Computed values

compound & symmetry & method & result \\
\hline
Fe6GaGe & P4/mmm & r²SCAN & average self-force constant of Fe 157 N/m; average self-force constant of Ga 162 N/m; average self-force constant of Ge 158 N/m \\
LaZnSbO & P4/nmm & r²SCAN & average self-force constant of La 151 N/m; average self-force constant of Zn 63 N/m; average self-force constant of Sb 105 N/m; average self-force constant of O 114 N/m \\
CaVSi2O6 & C2/c & r2SCAN+U & average self-force constant of Ca 125 N/m; average self-force constant of V 246 N/m; average self-force constant of Si 730 N/m; average self-force constant of O 322 N/m \\
Li6ZnO4 & P42/nmc & r²SCAN & average self-force constant of Li 94 N/m; average self-force constant of Zn 186 N/m; average self-force constant of O 167 N/m \\
TiMn2 Laves phase & - & r²SCAN & average self-force constant of Ti 128 N/m; average self-force constant of Mn 161 N/m \\
Ge3SeS2 & P21/m & r2SCAN+rVV10 & average self-force constant of Ge 90 N/m; average self-force constant of Se 104 N/m; average self-force constant of S 96 N/m \\
NiGa2GeO6 & C2/c & r2SCAN+U & average self-force constant of Ni 230 N/m; average self-force constant of Ga 361 N/m; average self-force constant of Ge 409 N/m; average self-force constant of O 268 N/m \\
MgFeInO4 & Imma & r2SCAN+U & average self-force constant of Mg 160 N/m; average self-force constant of Fe 288 N/m; average self-force constant of In 309 N/m; average self-force constant of O 195 N/m \\